Formula & Symmetry & Case & Theory & Result \\
\hline
NbSe5W & P2_1/m, #11 & +1.6% biaxial strain parallel to (100) & r²SCAN+rVV10 & average volume per atom 22 Å³ per atom \\
C14N2H6SeO & P1, #1 & - & DD-RSH-CAM & calculated lowest direct bandgap 2.964 eV \\
cubic KO3Ta & - & +2% biaxial strain parallel to (110) & PBEsol & strain-induced change in total energy 11.88 meV atom⁻¹; average in-plane stress (σxx + σyy)/2 (tensile > 0) 7.438 GPa \\
Fe3Ni2 & I4/mmm, #139 & - & PBEsol & density ρ 8.676 g/cm^3; avg. NN distance rNN 2.400 Å; lattice parameter along the a axis 2.846 Å; c 13.47 Å; average Ni-site bond length (8 nearest neighbors) 2.418 Å \\